First-principles data

| Formula | Space group | Theory | Bulk modulus [GPa] |
|---|---|---|---|
| Cs2HgSnTe4 | I-42m | r2SCAN+rVV10 | 19 |
| CuV8O20 | Pmm2 | r²SCAN | 56 |
| Li2AgSiO4 | Pc | r²SCAN | 75 |
| ThMnSi2 | Cmcm | r²SCAN | 102 |
| Ni2GaAl3O8 | P4122 | r²SCAN | 225 |
| Mn4Co8Si2AsP | P4/mmm | r²SCAN | 226 |
| Sc2Sn | P4/nmm | r²SCAN | 72 |
| YSn | Cmcm | r²SCAN | 70 |
| MnCo2Al8 | Cmmm | r²SCAN | 94 |
| Co6O7 | C2/m | r2SCAN+U+rVV10 | 103 |
| Zr2Co2NiCuIn2 | P-4m2 | r²SCAN | 140 |
| MgMn3O4 | P-43m | r2SCAN+U | 120 |
| SbBr | P21/m | r2SCAN+rVV10 | 17 |
| Cr3Nb2WO12 | I41md | r2SCAN+U | 230 |
| BeCrN2 | R3m | r²SCAN | 293 |
| pyrite-type iridium oxide | - | r²SCAN | 321 |
| Ca3Ru4Ge4 | I-43m | r²SCAN | 117 |
| CaHg3As6O18Br2 | P-1 | r2SCAN+rVV10 | 97 |
| Rh2CoSb | I4/mmm | r²SCAN | 201 |
| Ca3MnAsF5 | R-3m | r2SCAN+U | 71 |
| LiBe4P3 | I-4m2 | r²SCAN | 61 |
| Pb2RhOsO6 | C2/m | r²SCAN | 180 |
| LiMnAs | P4/nmm | r²SCAN | 48 |
| LiV2OF7 | C2/m | r2SCAN+U+rVV10 | 76 |
| AgMg2(PO4)2 | P21/c | r²SCAN | 87 |
| Ni2Al3Si | P4/nmm | r²SCAN | 134 |
| Ba2MgIrO6 | P-3m1 | r²SCAN | 122 |
| FeIn2Te4 | P-3m1 | r2SCAN+rVV10 | 28 |
| LuCr2Mo5O12 | R3 | r2SCAN+U | 200 |
| Li2Zn6FeAlO8(CO3)2 | Pc | r2SCAN+U | 110 |
| Ag5(HF2)2F8 | C2/m | r²SCAN | 39 |
| Fe3Pt4 | R3 | r²SCAN | 217 |